Computed values

1. bare β-Si3N4(0001), surface N atom (bonded to 2 Si, and to C of the adsorbate; 0.2 Å below the adsorbate-free surface's top heavy atom) beside reacted octafluorocyclobutane (split into C4F5 (on N and Si) and 3 × F (on Si)), coverage 0.67 per nm²: r2SCAN+rVV10 (remark: the surface is metastable, as it has a lower form; other products may be lower) shortest bond length N-Si 1.75 Å, longest bond length N-Si 1.79 Å, bond length N-C (to the adsorbate) 1.43 Å